Computed values

When a C atom (in C2H8NSi; bonded to 2 H, N and C) of the adsorbed product of the step O-SiH2(NEt2)* → O-SiH2(NHEt)* + CH2=CH2 (earlier: SiH2(NEt2)2 binds at O-H and loses NEt2 as HNEt2) on SiO2(101) (α-cristobalite, single SiOH: 4.9 nm⁻²) (θ = 0.61 nm⁻²) is calculated with HSE06 ΔSCF on r2SCAN+rVV10 geometries (remark: its lab check passed, but had no case like this; the product may have lower forms), the BE(C 1s) relative to E_vac of the surface prior to adsorption (single-line experimental calibration) is 291.74 eV.